Q: What does r²SCAN+rVV10 give for La$_{2}$MgBi$_{5}$ in Cmmm?
A: The states at Fermi level with spin-orbit coupling is 0.58 per eV per atom.

Task: estimate the DFT (r2SCAN) result for Sr$_{2}$CoAuN in P4/mmm.
Answer: largest spin moment within a sphere 1.29 μB